Simulation summary

At the DFT (r2SCAN) level, monoclinic Ag2 Sc8 Zn1 (space group C2/m, #12) shows a mean Bader basin volume (Sc) of 15.4 Å³, a mean Bader basin volume (Ag) of 39.4 Å³ and a mean Bader basin volume (Zn) of 40.0 Å³.
According to DFT (r2SCAN), monoclinic Au3 In6 Sr1 (space group P2_1/m, #11) has an electrons per atom (filled shells, Au 5d) of 9.6, a band centre from the Fermi level (filled shells, Au 5d) of -5.03 eV, an electrons per atom (filled shells, In 5s) of 1.3, a band centre from the Fermi level (filled shells, In 5s) of -5.27 eV, an electrons per atom (filled shells, In 5p) of 2.1 and a band centre from the Fermi level (filled shells, In 5p) of -3.14 eV.
According to DFT (r2SCAN), cubic Fe1 Ir1 Mg1 Rh1 (space group F-43m, #216) has a magnetic moment of 1.1 μB/atom.
At the DFT (r2SCAN) level, hexagonal Ga5 In1 Sr5 (space group P-6m2, #187) shows an absorption of a small sphere in water (400 to 700 nm) of 20 μm²/μm³ and an absorption of a small sphere in water (700 to 1350 nm) of 5.8 μm²/μm³.
At the DFT (r2SCAN) level, cubic Fe1 Pd1 Rh1 Zn1 (space group F-43m, #216) shows a nearest neighbours (Fe–Pd) of 2.60 Å, a nearest neighbours (Fe–Rh) of 2.60 Å and a nearest neighbours (Rh–Zn) of 2.60 Å.
At the DFT (r2SCAN) level, tetragonal Ag2 Au1 Mg2 Sc2 Tl1 (space group P-4m2, #115) shows a colour CIELAB (L*) of 71, a colour CIELAB (a*) of 8, a colour CIELAB (b*) of -1 and a colour CIELAB (C*) of 8.
According to r²SCAN+U, Rb3Ca2UO6 (space group C2/m) has a formation energy of -2.8 eV/atom.
At the DFT (r2SCAN) level, monoclinic Ba2 Cs2 O6 Te1 (space group C2/m, #12) shows a nearest neighbours (Te–O) of 1.96 Å, a nearest neighbours (Ba–O) of 2.66 Å and a nearest neighbours (Cs–O) of 2.98 Å.
At the DFT (r2SCAN) level, orthorhombic Ag11 Ba3 (space group Immm, #71) shows an interband ε2 (3 eV) of 4.6 and an interband ε2 (5 eV) of 4.5.
According to DFT (r2SCAN), monoclinic N1 W1 (space group Cm, #8) has a plasma frequency of 2.35 eV, a rms Fermi velocity of 4.70 ×10⁵ m/s, a resistivity times mean free path of 43.2 ×10⁻¹⁶ Ω m², a lowest plasma frequency of 1.73 eV, a highest plasma frequency of 3.05 eV and a resistivity times mean free path along best axis of 25.6 ×10⁻¹⁶ Ω m².
According to DFT (r2SCAN), orthorhombic Cu1 Ge2 Pd8 (space group Immm, #71) has an interband ε2 (0.5 eV) of 94, an interband ε2 (0.75 eV) of 54, an interband ε2 (1 eV) of 39, an interband ε2 (1.25 eV) of 34, an interband ε2 (1.5 eV) of 30 and an interband ε2 (2 eV) of 19.
According to r²SCAN+rVV10, tetragonal Ba4 Ga1 Zn1 (space group P4/mmm, #123) has a states at the Fermi level per eV per atom of its element (Ba 5d) of 0.59, a states at the Fermi level per eV per atom of its element (Zn 3d) of 0.006, a states at the Fermi level per eV per atom of its element (Ga 4s) of 0.035 and a states at the Fermi level per eV per atom of its element (Ga 4p) of 0.64.
According to DFT (r2SCAN), HfTiC (space group C2/m) has a nearest neighbours (Ti–C) of 2.15 Å and a nearest neighbours (Hf–C) of 2.22 Å.
According to DFT (r2SCAN), rhombohedral Co3 Zn1 Zr2 (space group R-3m, #166) has a plasma frequency of 3.47 eV, a rms Fermi velocity of 2.59 ×10⁵ m/s, a resistivity times mean free path of 12.1 ×10⁻¹⁶ Ω m², a lowest plasma frequency of 3.38 eV, a highest plasma frequency of 3.65 eV and a resistivity times mean free path along best axis of 11.1 ×10⁻¹⁶ Ω m².
At the r²SCAN+U level, RbCe2Br7 (space group Cmmm) shows an electron mass (along c) of 42 m_e.
At the DFT (r2SCAN) level, tetragonal Ag4 Au4 Ge1 (space group I4/mmm, #139) shows a permittivity at 633 nm (ε1) of -19 and a permittivity at 633 nm (ε2) of 11.